Simulation summary

- MnO (manganese(II) oxide) [P63/mmc]: r2SCAN+U+rVV10 total magnetic moment per atom 0.00 μ_B/atom
- BaCu2SnSe4 (CBTSe) [Ama2]: r2SCAN+rVV10 total magnetic moment per atom 0.00 μ_B/atom
- intermetallic Cs3KPd [Pm-3m]: PBE total magnetic moment per atom 0.00 μ_B/atom
- Ba2Bi2O2Te3 [C2/m]: r2SCAN+rVV10 total magnetic moment per atom 0.00 μ_B/atom
- thallium holmium telluride (TlHoTe2) [R-3m]: PBE (remark: 4f moments left out) total magnetic moment per atom 0.00 μ_B/atom
- Ag6As2O9 [I4/mmm]: r2SCAN total magnetic moment per atom 0.12 μ_B/atom
- TmCoO3 [Pnma]: PBE (remark: 4f moments left out) total magnetic moment per atom 0.00 μ_B/atom
- GeLi2O5Ti [Pmn21]: r2SCAN total magnetic moment per atom 0.00 μ_B/atom
- intermetallic KIr2Cd3In6 [P6/mmm]: r2SCAN total magnetic moment per atom 0.00 μ_B/atom
- Cs2ZnMn2Se4 [P42/nnm]: r2SCAN+rVV10 total magnetic moment per atom 0.00 μ_B/atom
- Mn2Nb2O9 [P1]: r2SCAN+U total magnetic moment per atom 0.00 μ_B/atom
- scandium titanium vanadium boride (ScTiV2B6) [Amm2]: r2SCAN total magnetic moment per atom 0.00 μ_B/atom
- titanium molybdenum boride (Ti2MoB2) [P4/mbm]: r2SCAN total magnetic moment per atom 0.00 μ_B/atom
- KNaCuAs [Pmma]: PBEsol total magnetic moment per atom 0.00 μ_B/atom
- Br3RhTe6 [R-3c]: r2SCAN+D4 total magnetic moment per atom 0.00 μ_B/atom
- Cu(NO3)2 [P-1]: PBEsol total magnetic moment per atom 0.00 μ_B/atom
- zinc tantalum nitride (Zn2TaN3) [Cmc21]: r2SCAN total magnetic moment per atom 0.00 μ_B/atom
- UPdGa [P-62m]: PBE total magnetic moment per atom 0.76 μ_B/atom
- rubidium technetium fluoride (RbTcF4) [C2/c]: r2SCAN+rVV10 total magnetic moment per atom 0.00 μ_B/atom
- B3Ba5ClO9 [C2221]: r2SCAN total magnetic moment per atom 0.00 μ_B/atom
- barium strontium ruthenium oxide (BaSrRu2O6) [I4/mmm]: r2SCAN total magnetic moment per atom 0.40 μ_B/atom
- H30Si14C6O25 [R-3]: r2SCAN+rVV10 total magnetic moment per atom 0.00 μ_B/atom
- thorium platinum germanide (ThPtGe) [P63mc]: PBEsol total magnetic moment per atom 0.00 μ_B/atom
- F2H5P [P-421m]: r2SCAN+D4 total magnetic moment per atom 0.00 μ_B/atom
- NaAu (sodium auride) [Fd-3m]: r2SCAN total magnetic moment per atom 0.00 μ_B/atom
- lithium chromium oxide (LiCrO4) [Cmcm]: r2SCAN total magnetic moment per atom 0.17 μ_B/atom
- cesium potassium aluminum fluoride (Cs2KAlF6) [P-1]: r2SCAN total magnetic moment per atom 0.00 μ_B/atom
- Sr2MnNbO6 [C2/m]: r2SCAN total magnetic moment per atom 0.00 μ_B/atom
- Na2O2 (sodium peroxide) [I-4m2]: r2SCAN total magnetic moment per atom 0.00 μ_B/atom
- RbAu4Te2 [P-3m1]: r2SCAN+rVV10 total magnetic moment per atom 0.00 μ_B/atom
- TlI [I41/a]: PBE total magnetic moment per atom 0.00 μ_B/atom
- nickel zirconium tantalum oxide (NiZrTa2O8) [P2]: PBE total magnetic moment per atom 0.00 μ_B/atom